Simulation summary

elementary step SiH3CH3* → SiH2CH3* + H* on CoSi2(111) (Si termination) with CH3 pre-adsorbed at 5.4 per nm², slab area 1.12 × 10⁻¹⁴ cm² per cell / harmonic transition-state theory on optB88-vdW//rev-vdW-DF2 (remark: the same calculation in rev-vdW-DF2 missed its lab check on clean surfaces' barriers; the surface itself rearranges; DFT didn't follow the whole path) / log10 of the forward rate coefficient in s⁻¹ at 200 °C: 7.1 / log10 of the forward rate coefficient in s⁻¹ at 300 °C: 7.9 / log10 of the forward rate coefficient in s⁻¹ at 400 °C: 8.5 / lg(k_rev/s⁻¹) at 300 °C, site-normalised, unit coverages: 2.2 / log10 of the reactive sticking coefficient at 300 °C, neglecting site blocking by the layer: -3.3
decomposition of Si2Cl6* to SiCl2SiCl3* + Cl* over silicon-terminated tetragonal MoSi2(112) with preadsorbed bromine (4.8 atoms/nm²), slab area 1.24 × 10⁻¹⁴ cm² per cell / harmonic transition-state theory on RPBE//rev-vdW-DF2 (remark: the surface itself rearranges; the layer rearranges into a higher form than its reference, and a lower one may exist; the saddle is mainly another motion than the bond's breaking; may be too fast, as any rise to the separated fragments isn't counted; the reactant is unbound in this method, so this means little) / log10 of the forward rate coefficient in s⁻¹ at 200 °C: -23.6 / log10 of the forward rate coefficient in s⁻¹ at 300 °C: -17.4 / log10 of the forward rate coefficient in s⁻¹ at 400 °C: -13.1